First-principles data

At the PBEsol on r2SCAN geometries level, In impurity in RhAl (No. 221) (chemical potentials bounded by the elemental phases or spontaneous vacancy formation, competing compounds not considered) (remark: the same calculation in r2SCAN missed its lab check) shows a Rh-rich equilibrium activation enthalpy of diffusion via V_Al, with its most stable site as the zero of energy of 2.07 eV and an equilibrium activation energy Q for diffusion via Al vacancies in the Al-rich limit, measured from its lowest-energy site of 4.00 eV.